compound; system; method; DOS near EF (about ±0.4 eV) [states/eV per atom]; spin polarization around the Fermi energy [%]; total magnetic moment per cell [Bohr magnetons]; largest single-site spin moment (m_max) [Bohr magnetons]
cubic antiperovskite Fe3ZnC; V(Fe)⁰, 35 atoms per supercell; DFT (PBEsol); 0.852; -48.87; 26.76; 1.513